Calculations on Ta6IrRh in Pm-3 with vdW-DF-C09 yield a calculated energy band gap of 0.00 eV. With HSE06, we obtain for the Ge$_2$IrPt (0 0 1) surface in P2$_1$/m, monoclinic (12.4 Å thick) a calculated energy band gap of 0.00 eV. Calculations on Nb$_2$Si$_2$V in P4/mbm, tetragonal with HSE06 yield a calculated energy band gap of 0.00 eV. Calculations on the (11-20) surface of Cd5S2Se3 in R3m (4.2 Å film) with HSE06 yield a calculated energy band gap of 2.87 eV.